Simulation summary

Formula & Case & Method & Remark & Result \\
\hline
cubic GaAs & Ga(As)–O(As) complex, charge 0, spin 1/2, about C1 symmetry, nucleus: As with 4 Ga at 2.45 to 2.50 Å, 4.04 Å from the atom with the most spin & r²SCAN on HSE06 geometries & the isotropic part lacks core polarization; in a test radical the isotropic part was over 25% off the all-electron value & ⁷⁵As isotropic hyperfine coupling constant a_iso 73.5 MHz; b(⁷⁵As) (anisotropic hf term, A∥ = a + 2b) 22.5 MHz \\
gaseous SbCl2(NiPr2)⁻ & doublet, anion of: dichloro(diisopropylamido)antimony & ωB97X-D3(BJ) & - & r(Sb-Cl) (center to ligand) 2.649 Å; antimony–nitrogen distance 2.015 Å; Cl–Sb–Cl angle 175 degrees; chlorine–antimony–nitrogen angle 92 degrees \\